Computed values

We ran r²SCAN on triclinic SnTiNb2S8 (P-1) (remark: doubtful: it includes the strain energy of another functional's geometry) and found that its mixing enthalpy with respect to C2/m NbSnS4 and C2/m NbTiS4 is 29.99 meV/atom.